Calculated properties

Task: estimate the r²SCAN+SOC result for calcium at the copper position in L10 AuCu (on 1 of 16 sublattice sites) (remark: doubtful: it includes the strain energy of another functional's geometry).
Answer: substitution energy -0.60 eV

Task: estimate the DFT-PBEsol result for the (110) surface of Ta2AuAl in P4/mmm (8.1 Å film).
Answer: E$_{surf}$ 2.24 J/m²